With r2SCAN+rVV10 on rescaled rev-vdW-DF2 geometries, we obtain for substitutional I at the Al site 4.3 Å below the Al/Rh-terminated RhAl(110) surface (remark: the same calculation in rev-vdW-DF2 missed its lab check on pure metals) an I_Al defect formation energy with chemical potentials fixed by gas-phase HI minus ½ H2 for I and the elemental solid for Al of 6.88 eV.

Calculations on the reaction H2* + Cl* → HCl* + H* on Si-terminated tetragonal WSi2(112) with harmonic transition-state theory on RPBE//rev-vdW-DF2 yield a 200 °C forward rate constant per site at unit coverages, log10(k/s⁻¹) of -4.0, a 300 °C forward rate constant per site at unit coverages, log10(k/s⁻¹) of -1.7, a 400 °C forward rate constant per site at unit coverages, log10(k/s⁻¹) of -0.1 and a log10 of the reverse rate constant in s⁻¹ at 300 °C, per site at unit coverages of 7.4.

With transition-state theory on HSE06-D3(BJ)//r2SCAN+rVV10, we obtain for the reaction C4H12NOSi* + H2O → C4H13NOSi + OH* at a full inhibitor layer of bis(dimethylamino)dimethylsilane (bound by SiMe2(NMe2)2 + H* → SiC4H12N* + C2H7N; 2.0 per nm²) on amorphous TiO2 with 4.1 OH per 100 Å² of surface (1.46 nm² cell, gas at 10 Pa) (remark: r2SCAN+rVV10 missed its lab check on layers' densities and losses; one patch of a glass that a learned potential made) an activation energy from the local Arrhenius slope for gaseous product desorption at 250 °C of 1.49 eV and a base-10 logarithm of the product desorption rate constant in s⁻¹ at 250 °C of 6.2.

Calculations on Au_{Hf} in monoclinic hafnium dioxide (net spin 0 μB at charge -1 and 1 μB at charge -2) with HISS (remark: such values missed their lab check) yield a reorganization energy in charge state -1, from the optimized geometry of charge state -2 of 1.50 eV, a Huang–Rhys factor in charge state -1, starting from the geometry of charge state -2 of 33, an effective harmonic phonon energy of the q = -1 potential energy curve in the -1/-2 configuration coordinate diagram of 41 meV, a reorganization energy in charge state -2, from the optimized geometry of charge state -1 of 1.55 eV, a Huang–Rhys factor in charge state -2, starting from the geometry of charge state -1 of 38 and an effective harmonic phonon energy of the q = -2 potential energy curve in the -1/-2 configuration coordinate diagram of 36 meV.

Calculations on carbon-site manganese in 4H-silicon carbide in P6_3mc, #186 (4H, C k site, charge state +2, 3 unpaired electrons, off-site Mn (interstitial–vacancy-like), free-carrier scattering neglected, directionally averaged) with r2SCAN + T-matrix and Boltzmann transport (remark: this method missed its lab check on dopants that give free carriers; the defect's scattering is probably a little low; leaves out scattering by the defect's spin or reorientation; rough, as it's largely extrapolated to long waves) yield a lattice thermal conductivity at 300 K for a defect concentration of 1 × 10²¹ cm⁻³ of 56.6 W m-1 K-1.

Calculations on one Mn atom on suspended graphene with a hexa-vacancy comprising one hexagonal ring (where it lands, in a periodic sheet of 66 atoms) with r2SCAN+rVV10 yield a WF, atom side of 4.53 eV.

With DD-r2SCAN, we obtain for the (F_{i}–Au_{Si}) defect complex in c-elemental silicon (net spin 1 μB at charge +1 and 2 μB at charge 0) (remark: it has rearranged away from the named sites; the spin is unsure; such barriers missed their lab check, and real ones can be far lower) a Marcus barrier for conduction-band electron capture by the +1 charge state of 1.27 eV and a Marcus barrier for valence-band hole capture by the 0 charge state of 0.15 eV.

Calculations on a Mo atom (in ClMoO2; bonded to 2 O and Cl, and to 2 O of the surface) of the adsorbed product of the step MoO2Cl2 → MoO2Cl* + Cl* on unfunctionalized (10-10) face of ZnO in the wurtzite structure (coverage 0.75 per nm²) with r2SCAN on r2SCAN+rVV10 geometries (remark: the product may have lower forms) yield a net Bader charge of the molybdenum atom in the ground state of 2.60 e.

With hybrid DFT (HSE06), we obtain for C on N's site in wurtzite AlN in P63mc (net spin 0 μB at charge +5 and 1 μB at charge +4, in a metastable form at charge +4) (remark: it has rearranged away from the named sites; an unsure charge correction; such values missed their lab check) a reorganization energy in charge state +5, from the optimized geometry of charge state +4 of 1.02 eV, a Huang–Rhys factor in charge state +5, starting from the geometry of charge state +4 of 25, an effective harmonic phonon energy of the q = +5 potential energy curve in the +5/+4 configuration coordinate diagram of 35 meV, a reorganization energy in charge state +4, from the optimized geometry of charge state +5 of 1.11 eV, a Huang–Rhys factor in charge state +4, starting from the geometry of charge state +5 of 23 and an effective harmonic phonon energy of the q = +4 potential energy curve in the +5/+4 configuration coordinate diagram of 43 meV.

With hybrid DFT (HSE06), we obtain for near-interface oxygen vacancy in a-Al2O3/a-SiO2 (6.1 Å into the amorphous SiO2 from interface 1, total charge 0, reaction: among the atoms of Si-Si + H2, a step that breaks H-H and forms Si-H and Si-H) (remark: one path at one site in one model; a more direct path may be much lower; may include a change elsewhere in the stack; not checked against measurements) an Ea (forward) of 1.02 eV and a reverse energy barrier of 4.02 eV.

Calculations on an O atom (bonded to 2 In and 1 Ga; 2.52 Å from the defect) at an O vacancy holding one H (charge -1; as H on metal; the missing O was bonded to 3 In and 1 Ga; nearest metals Ga at 1.6 Å, In at 1.7 Å, In at 2.3 Å, In at 2.5 Å and Ga at 3.7 Å) in a-In–Ga–Zn–O with cation ratio In:Ga:Zn = 3:2:1 with DFT (r2SCAN) (remark: such values missed their lab check; a learned potential made the glass; it may ionize in a larger cell; metals trap two of the electrons, and in HSE06 such forms are almost never as stable as charge +1) yield a ¹⁷O quadrupolar coupling constant C_Q of 5.36 MHz and a quadrupole asymmetry parameter η of 0.20.

Calculations on tetrakis(tert-butoxo)hafnium adsorbed on a full inhibitor layer of ethanol (bound by EtOH → C2H5O* + ½ H2; 6.7 per nm²), less one molecule per cell, on bare W(110) (1.48 nm² cell) with r2SCAN+rVV10 (remark: not checked against measurements; the reference layer relaxed to a lower form) yield a molecular E_ads, negative for exothermic adsorption of -0.94 eV.

With rev-vdW-DF2, we obtain for O2/t-MoSi2(112) (Si-terminated) (remark: the surface itself rearranges; some starts fell apart, so it may be short-lived) a shortest interfacial O–Si bond, adsorbate O to surface Si of 1.73 Å and an adsorbate O–O bond length of 1.52 Å.

Calculations on an isolated 0.76 nm thick (100) slab of Rh (metallic rhodium) in Fm-3m (4 atomic layers, with 6.9 O atoms/nm² adsorbed in an ordered layer on the top face) with PBEsol on rescaled r2SCAN geometries (remark: not checked against measurements) yield an adsorption energy per O atom relative to ½ O2 (negative = bound, no ZPE) of -2.20 eV.

Calculations on Sc2Pd in Fd-3m (r2SCAN structure) with HSE06 + Boltzmann transport with a constant relaxation time (remark: the same calculation in r2SCAN missed its lab check on Hall coefficients for a constant mean free path; it has a gap, or nearly one, in some functional, so may be no metal) yield an ordinary RH (295 K, B → 0) of 4.43 ×10⁻¹⁰ m³/C.

Calculations on zirconium-doped wurtzite AlN (12.5% of the cation sites) with 4.17% compensating cation vacancies (stress-free, one quasi-random Al40Zr6N48 cell, single domain) with DFT-PBEsol (remark: not checked against measurements) yield a C11 of 313 GPa, a C12 of 136 GPa, a C13 of 110 GPa, a C33 of 243 GPa and a C44 of 97 GPa.

With PBEsol on r2SCAN geometries, we obtain for vacancy-assisted cobalt migration in V2AlC (vanadium aluminium carbide) in P6_3/mmc (on Al's site, paired with a vacancy of Al) (remark: not checked against measurements) a vacancy–solute binding energy, positive for attraction of -0.07 eV.

With r2SCAN+rVV10//rev-vdW-DF2, we obtain for adsorbed CCHCHO on Cu(111) (remark: the same calculation in rev-vdW-DF2 missed its lab check) a formation energy relative to CH4(g), H2O(g) and H2(g) of 5.39 eV.

Calculations on Ca2AgSi3 in Fmmm (r2SCAN structure, axes a < b < c) with hybrid DFT (HSE06) yield a Sharvin conductance per unit area through the (001) plane of 0.101 ×10¹⁵ S/m², a Sharvin conductance per unit area through the (100) plane of 0.147 ×10¹⁵ S/m², a Sharvin conductance per unit area through the (010) plane of 0.0890 ×10¹⁵ S/m², a Sharvin conductance per unit area through the (110) plane of 0.118 ×10¹⁵ S/m², a Sharvin conductance per unit area through the (101) plane of 0.133 ×10¹⁵ S/m² and a Sharvin conductance per unit area through the (011) plane of 0.0949 ×10¹⁵ S/m².

With RPBE, we obtain for Ge dangling-bond defect of the Ge_2O≡Ge type near the interface of GeO2 on Ge(001) (0.9 Å into the Ge from interface 1, total charge 0, reaction: Ge• + H2 → Ge-H + H) (remark: one path at one site in one model; the released atom ends up bonded, not free; not checked against measurements) an Ea (forward) of 1.46 eV.

With transition-state theory on HSE06-D3(BJ)//r2SCAN+rVV10, we obtain for (cyclopentadienyl)tris(dimethylamido)hafnium adsorbed on a full inhibitor layer of acetic acid (bound by AcOH + OH* → C2H3O2* + H2O; 3.4 per nm²), less one molecule per cell, on amorphous SiO2 with 4.1 OH per nm² (1.45 nm² cell, gas at 10 Pa) (remark: not checked against measurements; one patch of a glass that a learned potential made; the slab has a lower form; with estimated vibrations) a base-10 logarithm of the equilibrium fractional coverage of the intact adsorbate at 250 °C, without reactions of -6.8.

Calculations on Mg (magnesium metal) in I4/mmm (r2SCAN structure) with PBEsol + Boltzmann transport with a constant mean free path (remark: not checked against measurements; in the main functional it relaxed into a higher symmetry; the lattice has imaginary phonons at 295 K in one or more functionals) yield a transverse orbital magnetoresistance Δρ/ρ at Bλ = 100 T nm (averaged over three axes) of 0.99 %, a transverse orbital magnetoresistance Δρ/ρ at Bλ = 1000 T nm (averaged over three axes) of 26 %, an orbital contribution to the longitudinal magnetoresistance at Bλ = 100 T nm, averaged over x, y and z of 0.59 % and an orbital contribution to the longitudinal magnetoresistance at Bλ = 1000 T nm, averaged over x, y and z of 17 %.

Calculations on an O atom (bonded to 1 In and 2 Zn; to 1 In and 4 Zn without the defect; 3.76 Å from the defect) at interstitial H (charge +1; as a hydroxyl; nearest metals Zn at 2.3 Å, Zn at 2.4 Å, Zn at 2.4 Å, Zn at 2.6 Å and Zn at 2.6 Å) in In-Zn-O in the amorphous phase (In:Zn at. ratio 1:3) with DFT (r2SCAN) (remark: such values missed their lab check; a learned potential made the glass) yield a ¹⁷O quadrupolar coupling constant C_Q of 3.21 MHz and a quadrupole asymmetry parameter η of 0.71.

With ωB97X-D3(BJ), we obtain for gaseous SiCl2(NHMe2) (name: dichloro(dimethylamine)silicon) a Hirshfeld partial charge on silicon of 0.10 e, a Hirshfeld charge per Cl atom of -0.22 e and a Hirshfeld charge on the dimethylamine ligand of 0.34 e.